DFT results

formula & case & theory & r(Ti–Br) of the scissile bond [Å] & Mayer bond order of the Ti–Br bond broken in the reaction & r(Al–C) of the scissile bond [Å] & Mayer bond order of the Al–C bond broken in the reaction & Ti–C distance (bond formed in the reaction) [Å] & Mayer bond order of the new Ti–C bond made by the reaction \\
\hline
transition state for the gas-phase ligand-exchange reaction Ti(CH$_{3}$)Br$_{3}$ + Al(CH$_{3}$)$_{3}$ → Ti(CH$_{3}$)$_{2}$Br$_{2}$ + Al(CH$_{3}$)$_{2}$Br & step 1 of the 2-step singlet mechanism & ωB97X-D3(BJ) & 2.40 & 0.93 & 1.98 & 0.98 & 3.17 & 0.10 \\